## CsCl-type InPd, at 9 GPa
PBE results
N(E) within ~0.2 eV of E_F: 0.335 states/eV per atom
average band velocity magnitude at E_F: 10.31 10⁵ m/s

## O6Pb2RuTi (P4/mmm, #123)
PBE results
N(E) within ~0.2 eV of E_F: 0.372 states/eV per atom

## Al3As3Ca2 (P4mm, #99)
PBEsol results
N(E) within ~0.2 eV of E_F: 0.247 states/eV per atom

## AsFePt (P-62m, #189), -2.4% biaxial strain in the (0001) plane
PBE results
N(E) within ~0.2 eV of E_F: 1.181 states/eV per atom
electron spin polarization in an energy window around E_F: -61.98 %
largest atomic spin magnetic moment: 2.624 μ_B
E_strain: 8.393 meV atom⁻¹
mean in-plane normal stress in the tension-positive convention: -2.911 GPa

## PdCd3 (Pm-3m)
WC results
N(E) within ~0.2 eV of E_F: 0.305 states/eV per atom

## Br2Cr2IP (Pmm2, #25)
LDA results
N(E) within ~0.2 eV of E_F: 0.331 states/eV per atom
electron spin polarization in an energy window around E_F: 98.89 %
largest atomic spin magnetic moment: 3.005 μ_B

## bcc molybdenum
PW91 results
N(E) within ~0.2 eV of E_F: 0.621 states/eV per atom
average band velocity magnitude at E_F: 8.079 10⁵ m/s

## C3Ge2 (R3m, #160), on the lattice of Si2C3
rVV10 results
N(E) within ~0.2 eV of E_F: 0.149 states/eV per atom

## MoVS4, sheet
r²SCAN results
N(E) within ~0.2 eV of E_F: 0.449 states/eV per atom

## Cu3AsP2Cl2 (Fmm2), at 3 GPa
PBE results
N(E) within ~0.2 eV of E_F: 0.370 states/eV per atom

## Ir2Si3 (P-3m1, #164)
LAK results
N(E) within ~0.2 eV of E_F: 0.201 states/eV per atom

## Cr3Si-type Nb3Sb, -2% biaxial strain in the (111) plane
optB88-vdW results
N(E) within ~0.2 eV of E_F: 0.591 states/eV per atom

## tetragonal chromium monoboride, -1.5% uniaxial strain along [100]
WC results
N(E) within ~0.2 eV of E_F: 0.511 states/eV per atom

## HfN3NbZr (I4mm, #107)
r²SCAN results
N(E) within ~0.2 eV of E_F: 0.313 states/eV per atom

## MoRuSi (F-43m, #216)
r²SCAN results
N(E) within ~0.2 eV of E_F: 0.150 states/eV per atom
average band velocity magnitude at E_F: 3.405 10⁵ m/s

## C4HfNbTa2 (I4/mmm, #139)
r²SCAN results
N(E) within ~0.2 eV of E_F: 0.285 states/eV per atom